| Compound | Case | Theory | Remark | Vacuum level on the side the polarization points toward minus that on the opposite side [eV] |
|---|---|---|---|---|
| unsupported (011) nanosheet comprising 8 cationic layers of orthorhombic Pca21-HfO2 | polar axis along c, 1 NH3 adsorbed on each surface per 37 Å² cell | r2SCAN on r2SCAN+rVV10 geometries | not checked against measurements; it may have no barrier to the lower form; sensitive to the arrangement of H; only metastable | -2.41 |
| unsupported (011) nanosheet comprising 5 cationic layers of orthorhombic Pca21-ZrO2 | without surface passivation, polar axis along [001] | PBEsol on r2SCAN+rVV10 geometries | not checked against measurements; it may have no barrier to the lower form; only metastable | -1.20 |
| unsupported (011) nanosheet comprising 8 cationic layers of orthorhombic Pca21-Hf0.5Zr0.5O2 | polar along c, Hf and Zr ordered in alternate layers, positive face carrying 1 extra NH2⁻ and negative face 1 extra H⁺ per 37 Å² | HSE06 on r2SCAN+rVV10 geometries | not checked against measurements; sensitive to the arrangement of H | 1.09 |